We ran rev-vdW-DF2 on the band of the O-H stretch of hydrogen-bonded OH bonded to Si (the lower in wavenumber of 2 such; one mode per cell) at the reacting site before the step O-H* + SiMe3(OMe) → O-SiMe2(OMe)* + CH4 on amorphous SiO$_{2}$ with a surface OH density of 4.1 nm⁻² (cell area 1.5 nm²) (remark: not checked against measurements; one small patch, and a learned potential made the glass) and found that its per-cell infrared absorption intensity for light polarized normal to the surface is 30 km/mol.